First-principles data

HISS run on HfO2 (Pca21), vacancy of Hf, net spin 0 μB at charge -2 and 1 μB at charge -3, in a metastable form at charge -2 (remark: a lower electronic state was found; one charge is never the lowest (negative U); the carrier changes its orbital on the way; one vibration describes it poorly; such barriers missed their lab check, and real ones can be far lower) finished: Marcus capture barrier (electron capture at charge -2) = 0.03 eV, classical capture barrier from the configuration-coordinate curves (hole capture at charge -3) = 0.23 eV, Marcus capture barrier (hole capture at charge -3) = 0.23 eV
transition-state theory on HSE06-D3(BJ)//r2SCAN+rVV10 run on methylated amorphous SiO2 with 2.8 × 10¹⁴ Si-CH3/cm² and 1.4 × 10¹⁴ OH/cm² (SiOCH model), reaction [C3H8Si]H* + RuO4 → [C3H8Si]ORuO2(OH)* at a full inhibitor layer of (dimethylamino)trimethylsilane (bound by SiMe3(NMe2) + H* → SiC3H9* + C2H7N; 0.7 per nm²), supercell area 1.45 nm², p_gas = 10 Pa (remark: not checked against measurements; an unconfirmed saddle; one patch of a glass that a learned potential made; the slab may have a lower form; with estimated vibrations) finished: Arrhenius activation energy of the reaction from the adsorbed state (250 °C) = 1.24 eV, log10 of the rate constant of the reaction from the adsorbed state in s⁻¹ (250 °C) = -0.2, log10 of the reverse rate constant in s⁻¹ (250 °C) = -7.5, log10 of the forward rate per site in s⁻¹, ignoring the reverse reaction (250 °C) = -5.8
rev-vdW-DF2 run on bare monoclinic WO3(001), ordered monolayer of the phosphonic acid C8H19O3P (R-PO(OH)2 → RPO3H* + H*, R = octyl, H* on a surface anion), 3.69 molecules per nm², 2 per cell (remark: protons moved, so the layer isn't quite the equation's product) finished: number of gauche bonds in the tails = 0 per cell, mean number of bonds to the surface = 1 per molecule, mean bond length from the molecule's O to the surface's W = 2.17 Å
r2SCAN-D4//PBE0-D3(BJ) run on gas-phase reaction Zn(C2H5)(acac) → ZnH(acac) + C2H4, acac: acetylacetonate (remark: the same calculation in ωB97M-V missed its lab check on main-group barriers) finished: activation enthalpy at 298 K (one step) = 182.1 kJ/mol
HSE06 ΔSCF on r2SCAN+rVV10 geometries run on amorphous InGaZnO4 surface at a coverage of 6.9 OH per nm², O atom (in HMoO3; bonded to Mo; accepting an H bond from O) of the adsorbed product of the step O-MoO2Cl* + H2O → O-MoO2(OH)* + HCl (earlier: MoO2Cl2 binds at O-H and loses Cl as HCl), θ = 0.86 nm⁻² (remark: not checked against measurements; one small patch, and a learned potential made the glass; the surface is metastable, as it has a lower form; the product may have lower forms) finished: core-level O 1s binding-energy shift (relative to O bonded to Mo in gaseous MoO2Cl2) = -2.26 eV
scalar-relativistic Hartree-Fock run on an isolated pair of neutral Cr and Ga atoms, lowest electronic state found, relative to the separate atoms (remark: not checked against measurements) finished: interaction energy (1.2 Å apart) = 43.95 eV, interaction energy (1.3 Å apart) = 29.09 eV, interaction energy (1.4 Å apart) = 19.68 eV, interaction energy (1.5 Å apart) = 13.55 eV, interaction energy (1.6 Å apart) = 9.386 eV, interaction energy (1.8 Å apart) = 4.527 eV
PBE0-D3(BJ)//ωB97X-D3(BJ) run on the gas-phase dissociation TeCl(NEtMe) → Te(NEtMe) + Cl (remark: not checked against measurements) finished: bond dissociation energy at 0 K = 2.75 eV
PBEsol run on isolated Ru adatom on Cu(111) covered with 0.25 ML of N (remark: the same calculation in r2SCAN+rVV10 missed its lab check on metal adatoms; the adatom is metastable, as it's lower once it enters or rearranges the surface; the added element's arrangement is assumed) finished: adsorption energy from the free atom (negative if bound) = -7.917 eV
scalar-relativistic Hartree-Fock run on Sr–Ta pair (neutral atoms, isolated), lowest electronic state found, head-on collision, vs. center-of-mass energy (remark: not checked against measurements) finished: distance of closest approach (at 300 eV) = 0.942 Å, distance of closest approach (at 1000 eV) = 0.693 Å, distance of closest approach (at 3000 eV) = 0.512 Å
optB88-vdW//PBE0-D3(BJ) run on gas-phase reaction SiHBr3 → SiBr2 + HBr (remark: not checked against measurements) finished: reaction enthalpy at 298 K = 194.8 kJ/mol
transition-state theory on optB88-vdW//r2SCAN+rVV10 run on (110)-oriented silicon terminated with one hydrogen per topmost surface atom, (tert-butyl)phosphine adsorbed, in-plane cell area 1.25 nm² (remark: not checked against measurements) finished: log10 of the rate constant of molecular desorption in s⁻¹ (150 °C) = 12.2, log10 of the rate constant of molecular desorption in s⁻¹ (250 °C) = 12.9
ωB97M-V//r2SCAN+rVV10 run on Ti(OiPr)4 adsorbed on fluorinated α-Al2O3(0001), with 15.3 bridging F per nm², adsorbed as the whole molecule, 0.73 per square nanometre (remark: not checked against measurements) finished: adsorption energy (negative if bound) = -0.90 eV
r²SCAN run on amorphous form of Ru46W28N26, spin-restricted, neighbours counted up to 0.45 Å beyond the summed covalent radii (remark: a learned potential made the glass) finished: mean number of Ru neighbours of N = 1.92, mean number of W neighbours of N = 2.80, mean number of N neighbours of Ru = 1.07, mean number of Ru neighbours of Ru = 6.60, mean number of W neighbours of Ru = 4.31, mean number of N neighbours of W = 2.61
ωB97M-V//ωB97X-D3(BJ) run on the gas-phase dissociation Ge(vinyl)3 → Ge(vinyl)2 + C2H3 (remark: not checked against measurements) finished: bond dissociation energy at 0 K = 2.22 eV
optB88-vdW//rev-vdW-DF2 run on ring fragment cyclo[C(CH(CH3)2)CH2CH2C(CH3)CHCH] adsorbed on the Ru(0001) facet (remark: the same calculation in rev-vdW-DF2 missed its lab check on binding energies) finished: harmonic free energy of adsorption at 10 Pa (200 °C) = -0.96 eV, harmonic free energy of adsorption at 10 Pa (300 °C) = -0.65 eV, harmonic free energy of adsorption at 10 Pa (400 °C) = -0.35 eV
ωB97M-V/C-PCM//B3LYP-D4 with no outer waters run on the aqueous equilibrium [Au(H2O)4]³⁺ + C6H5N3 ⇌ [Au(C6H5N3)(H2O)3]³⁺ + H2O, ligand, in any protonation state: benzotriazole (remark: the same calculation in ωB97M-V/SMD missed its lab check) finished: log10 of the binding constant at 25 °C = 16.6
B3LYP-D4/C-PCM run on the first transition state in the aqueous cleavage of the Si-Ge bond of Si(GeH3)F2-GeH3 (a cluster model of SiGe) by water, 3 further explicit waters, in pure water, associative path; at this point: Si-O forms and 2 H transfers finished: Si-Ge distance (bond to the leaving group) = 2.409 Å, magnitude of the imaginary frequency = 501 cm-1, Si-O distance (forming bond) = 1.833 Å, angle between the forming bond and the bond to the leaving group = 89 degrees
HSE06 run on SiO2 on 4H-SiC(0001) and (000-1) (model 3), Si atom (bonded to 3 C at 2.00 to 2.02 Å; 0.0 Å from the defect's centre; 0.4 Å into the 4H-SiC from the interface at the Si face (0001) of 4H-SiC) at a Si dangling bond (backed by three C) (charge -1; 0.4 Å into the 4H-SiC from the interface at the Si face (0001) of 4H-SiC) in a stack (remark: one small model of the interface) finished: intrinsic-atomic-orbital (IAO) charge of Si (ground state) = 0.25 e
PBEsol run on palladium (Fm-3m, no. 225), F interstitial at the 1/2⟨110⟩ edge dislocation, b = 1/2⟨110⟩, line direction ⟨112⟩, slip plane (111), defect spacing of 9.5 Å along the line (remark: the same calculation in r2SCAN missed its lab check) finished: binding energy to the dislocation (positive if they attract) = 1.73 eV
rev-vdW-DF2 run on hexafluorobutadiene adsorbed on bare Ti(0001), coverage 0.84 per nm², intact (remark: the same calculation in r2SCAN+rVV10 missed its lab check; the program warned about an electronic state; at best metastable, as a reacted form is lower in r2SCAN+rVV10) finished: adsorption energy (negative if bound) = -0.50 eV
PBEsol ΔSCF on HSE06 geometries run on Si3N4 on the polar faces of Al0.25Ga0.75N, N atom (bonded to 1 Si at 1.90 Å and 3 Ga at 1.97 to 2.12 Å; 5.1 Å from the defect's centre; 0.6 Å into the Al0.25Ga0.75N from the interface at the N face (000-1) of Al0.25Ga0.75N) at an N vacancy (charge +1; 1.4 Å into the amorphous Si3N4 from the interface at the N face (000-1) of Al0.25Ga0.75N) in a stack (remark: atoms' shifts narrowly missed their lab check; one small model of the interface; atoms move off their sites) finished: core-level N 1s binding-energy shift (relative to the mean line inside the Al0.25Ga0.75N without the defect) = 0.90 eV, initial-state part of the N 1s shift (relative to the mean line inside the Al0.25Ga0.75N without the defect) = 1.12 eV, final-state (screening) part of the N 1s shift (relative to the mean line inside the Al0.25Ga0.75N without the defect) = -0.22 eV
binary-encounter-Bethe (BEB) theory on Hartree-Fock orbitals with an ωB97M-V threshold run on gaseous GaH(OH), name: hydrido(hydroxo)gallium (remark: not checked against measurements) finished: electron-impact ionization rate coefficient (Maxwellian electrons, kT = 2 eV) = 2.4e-16 m³/s, electron-impact ionization rate coefficient (Maxwellian electrons, kT = 3 eV) = 1.5e-15 m³/s, electron-impact ionization rate coefficient (Maxwellian electrons, kT = 5 eV) = 8.2e-15 m³/s, electron-impact ionization rate coefficient (Maxwellian electrons, kT = 10 eV) = 3.8e-14 m³/s
HISS run on wurtzite GaN (P63mc), Rh on Ga's site, net spin 0 μB at charge +2 and 1 μB at charge +1 (remark: this method missed its lab check) finished: transition level above valence band (+2/+1) = 1.00 eV, transition level below conduction band (+2/+1) = 3.06 eV
RPBE run on single Mg adatom on a clean TiN(111) slab terminated by Ti (remark: the same calculation in r2SCAN+rVV10 missed its lab check on barriers; the program warned about an electronic state; the slab's magnetism may be an artefact) finished: hopping diffusion barrier in the easiest direction = 0.050 eV